DFT results

## Cu(100), with half a layer of Cl in fourfold hollows (c(2×2)), recoil ejection of CuCl from the surface, outward-normal kick to the whole CuCl group incl. shared ligands, 8 Cu-Cu, 1 Cu-Cl and 3 Cl-Cu bonds to the surface, Cu 1.66 Å below the highest atom, 1.01 nm² cell, 0 K
r2SCAN molecular dynamics results
remark: not checked against measurements
residual outward E_trans of escaped CuCl (est., E_recoil = 6.222 eV): 0.22 eV
residual outward E_trans of escaped CuCl (est., E_recoil = 6.273 eV): 0.37 eV
residual outward E_trans of escaped CuCl (est., E_recoil = 6.669 eV): 1.18 eV